Calculated properties

HSE06 + SOC gives half-Heusler ScPtSb a carrier concentration n = p in the undoped material at 600 K of 4.9e+16 per cm³ and a carrier concentration n = p in the undoped material at 900 K of 1.1e+18 per cm³.

HSE06 + SOC gives ZnSnAsP (Cc) a carrier concentration n = p in the undoped material at 600 K of 1.2e+14 per cm³ and a carrier concentration n = p in the undoped material at 900 K of 1.2e+16 per cm³.

r2SCAN + SOC predicts that chalcopyrite CdSnP2 (remark: The undoped crystal's own electrons and holes change the coefficient by 10 μV/K or more up to 10¹⁸ per cm³ at 900 K, and the second set's often at heavier doping and lower temperature too. Those values hang on the gap, and on giving electrons and holes the same relaxation time. r2SCAN usually makes a gap too narrow. HSE06 gives these bands a gap of 1.24 eV) has a carrier concentration n = p in the undoped material at 600 K of 2.8e+15 per cm³ and a carrier concentration n = p in the undoped material at 900 K of 9.7e+16 per cm³.

r2SCAN + SOC predicts that the indium tin telluride In2SnTe (I-42d) (remark: The undoped crystal's own electrons and holes change the coefficient by 10 μV/K or more up to 10¹⁹ per cm³ at 300 K, up to 10¹⁹ at 600 K and up to 10²⁰ at 900 K, and the second set's often at heavier doping and lower temperature too. Those values, of which some even have their sign reversed, hang on the gap, and on giving electrons and holes the same relaxation time. r2SCAN usually makes a gap too narrow. HSE06 gives these bands a gap of 0.19 eV) has a carrier concentration n = p in the undoped material at 300 K of 3.3e+17 per cm³, a carrier concentration n = p in the undoped material at 600 K of 1.6e+18 per cm³ and a carrier concentration n = p in the undoped material at 900 K of 4.6e+18 per cm³.

r2SCAN + SOC gives TeSe2 (P-3m1) (remark: The undoped crystal's own electrons and holes change the coefficient by 10 μV/K or more up to 10¹⁹ per cm³ at 300 K, up to 10²⁰ at 600 K and up to 10²⁰ at 900 K, and the second set's often at heavier doping and lower temperature too. Those values hang on the gap, and on giving electrons and holes the same relaxation time. r2SCAN usually makes a gap too narrow. HSE06 gives these bands a gap of 0.15 eV) a carrier concentration n = p in the undoped material at 300 K of 1.1e+18 per cm³, a carrier concentration n = p in the undoped material at 600 K of 7.6e+18 per cm³ and a carrier concentration n = p in the undoped material at 900 K of 2.5e+19 per cm³.

r2SCAN + SOC predicts that CdGaON (Pca2_1) (remark: The undoped crystal's own electrons and holes change the coefficient by 10 μV/K or more up to 10¹⁸ per cm³ at 900 K, and the second set's often at heavier doping and lower temperature too. Those values hang on the gap, and on giving electrons and holes the same relaxation time. r2SCAN usually makes a gap too narrow. HSE06 gives these bands a gap of 1.64 eV) has a carrier concentration n = p in the undoped material at 600 K of 8.3e+15 per cm³ and a carrier concentration n = p in the undoped material at 900 K of 2.7e+17 per cm³.

r2SCAN + SOC gives the barium calcium gallium phosphide Ba2CaGa2P4 (C2/m) (remark: The undoped crystal's own electrons and holes change the coefficient by 10 μV/K or more up to 10¹⁹ per cm³ at 600 K and up to 10²⁰ at 900 K, and the second set's often at heavier doping and lower temperature too. Those values, of which some even have their sign reversed, hang on the gap, and on giving electrons and holes the same relaxation time. r2SCAN usually makes a gap too narrow. HSE06 gives these bands a gap of 0.86 eV) a carrier concentration n = p in the undoped material at 300 K of 2.5e+15 per cm³, a carrier concentration n = p in the undoped material at 600 K of 9.6e+17 per cm³ and a carrier concentration n = p in the undoped material at 900 K of 9.3e+18 per cm³.

r2SCAN + SOC gives Ca4Sb2S (I-42d) a carrier concentration n = p in the undoped material at 900 K of 4e+16 per cm³.

HSE06 + SOC predicts that Ca4SbAsO (I4mm) has a carrier concentration n = p in the undoped material at 900 K of 9.7e+14 per cm³.

r2SCAN + SOC predicts that Ag2ZnIn2S5 (Cm) (remark: The undoped crystal's own electrons and holes change the coefficient by 10 μV/K or more up to 10¹⁸ per cm³ at 600 K and up to 10¹⁹ at 900 K, and the second set's often at heavier doping and lower temperature too. Those values, of which some even have their sign reversed, hang on the gap, and on giving electrons and holes the same relaxation time. r2SCAN usually makes a gap too narrow. HSE06 gives these bands a gap of 1.25 eV) has a carrier concentration n = p in the undoped material at 600 K of 7.8e+16 per cm³ and a carrier concentration n = p in the undoped material at 900 K of 9.9e+17 per cm³.

HSE06 + SOC predicts that MgSc2Se4 spinel has a carrier concentration n = p in the undoped material at 900 K of 5.1e+14 per cm³.

r2SCAN + SOC predicts that the beryllium zinc tin arsenide BeZnSn2As4 (I-42m) (remark: The undoped crystal's own electrons and holes change the coefficient by 10 μV/K or more up to 10¹⁸ per cm³ at 600 K and up to 10¹⁹ at 900 K, and the second set's often at heavier doping and lower temperature too. Those values, of which some even have their sign reversed, hang on the gap, and on giving electrons and holes the same relaxation time. r2SCAN usually makes a gap too narrow. HSE06 gives these bands a gap of 0.73 eV) has a carrier concentration n = p in the undoped material at 300 K of 1.9e+15 per cm³, a carrier concentration n = p in the undoped material at 600 K of 3e+17 per cm³ and a carrier concentration n = p in the undoped material at 900 K of 2.4e+18 per cm³.